r2SCAN gives an ultrathin sheet of SnGeS$_{3}$ (under an in-plane biaxial strain of +1%) an electron affinity of 3.6 eV.